{"formula": "CuCd₂GaTe₄", "sg": "I-4", "xc": "derived from a search for surface states (r2SCAN)", "semilocal Eg(surface)/Eg(bulk) [%]": 100}
{"formula": "TlCuHfSe₃", "sg": "Cmcm", "xc": "derived from a search for surface states (r2SCAN)", "remark": "a narrow gap among heavy atoms, without spin-orbit coupling", "semilocal Eg(surface)/Eg(bulk) [%]": 92}
{"formula": "Ca2GeO4", "sg": "Pnma", "xc": "derived from a search for surface states (r2SCAN)", "semilocal Eg(surface)/Eg(bulk) [%]": 88}
{"formula": "AgMg2InS4", "sg": "Cm", "xc": "derived from a search for surface states (r2SCAN+rVV10)", "remark": "may differ on a face or cut of like energy", "semilocal Eg(surface)/Eg(bulk) [%]": 100}
{"formula": "Cu₂ZnSiSe₃S", "sg": "Cm", "xc": "derived from a search for surface states (r2SCAN)", "semilocal Eg(surface)/Eg(bulk) [%]": 100}
{"formula": "thortveitite-type In₂Si₂O₇", "xc": "derived from a search for surface states (r2SCAN)", "semilocal Eg(surface)/Eg(bulk) [%]": 83}
{"formula": "Sr2GeO4", "sg": "P21/c", "xc": "derived from a search for surface states (r2SCAN)", "semilocal Eg(surface)/Eg(bulk) [%]": 88}
{"formula": "zinc-blende AlN", "xc": "derived from a search for surface states (r2SCAN)", "semilocal Eg(surface)/Eg(bulk) [%]": 85}